Simulation summary

formula; space group; system; functional; lowest zone-centre optic mode frequency (negative when imaginary) [cm^-1]
TiNbMoIr; No. 216; -; PBEsol; 182.4
TiNbTa4; No. 216; -; PBEsol; 68.16
Ruddlesden-Popper Ba2ZrO4; I4/mmm; -; PBEsol; 78.03
CsCl-type RhIn; -; +1.6% (110) biaxial strain; HSE06; 150.8
Cd2AlBiO6; No. 146; -; PBEsol; 86.98
ZrSn2S5Se; P3m1; -; r2SCAN+D3(BJ); 22.68
ordered Cd0.75Zn0.25Te; No. 38; ε = +3% along [100], all other strain components zero; bond-order (force field); 49.44
BaPt2Zn2; No. 139; pressure: 2 GPa; PBEsol; 59.75